{"formula": "InB3P2Sb2", "sg": "P-4m2", "xc": "PET-MAD-S 1.6 (machine-learned potential)", "formation energy [eV/atom]": 0.14}
{"formula": "intermetallic InZr6Al", "sg": "P4/mmm", "xc": "r2SCAN meta-GGA", "formation energy [eV/atom]": -0.32}
{"formula": "scandium silver tin sulfide ScAgSnS3", "sg": "Cmc21", "xc": "DFT (PBEsol)", "formation energy [eV/atom]": -0.98}
{"formula": "InB3As4", "sg": "P-4m2", "xc": "r2SCAN meta-GGA", "formation energy [eV/atom]": 0.06}
{"formula": "Ag4C2S3O3", "sg": "Pm", "xc": "HSE06 hybrid DFT", "remark": "doubtful: it includes the strain energy of another functional's geometry", "formation energy [eV/atom]": -0.39}
{"formula": "intermetallic Cd2Y", "sg": "Fd-3m", "xc": "DFT-LDA", "formation energy [eV/atom]": -0.35}
{"formula": "BaSrPt", "sg": "I4mm", "xc": "PET-MAD-S 1.6 (machine-learned potential)", "formation energy [eV/atom]": -0.66}
{"formula": "InSb2GaAlAs5", "sg": "Cm", "xc": "DFT-LDA", "formation energy [eV/atom]": 0.00}
{"formula": "intermetallic IrRuCu2Al4", "sg": "Cmm2", "xc": "mBEEF", "formation energy [eV/atom]": -0.70}
{"formula": "MgYPdAu", "sg": "F-43m", "xc": "PET-OMAD-S (machine-learned potential)", "formation energy [eV/atom]": -0.78}
{"formula": "cadmium bismuth iodide Cd3BiI3", "sg": "Pm", "xc": "r2SCAN meta-GGA", "formation energy [eV/atom]": -0.55}
{"formula": "Fe6SnGe", "sg": "P4/mmm", "xc": "DFT (PBEsol)", "formation energy [eV/atom]": -0.02}
{"formula": "zinc hafnium fluoride ZnHfF6", "sg": "R-3", "xc": "r2SCAN+D3(BJ)", "formation energy [eV/atom]": -3.50}
{"formula": "intermetallic V3Ru", "sg": "Immm", "xc": "PET-MAD-S 1.6 (machine-learned potential)", "formation energy [eV/atom]": -0.31}
{"formula": "Ba3STe2", "sg": "P-3m1", "xc": "PET-OMat-S (machine-learned potential)", "formation energy [eV/atom]": -1.87}
{"formula": "BaCaZnSb2", "sg": "Cmc21", "xc": "r2SCAN+SOC", "formation energy [eV/atom]": -1.05}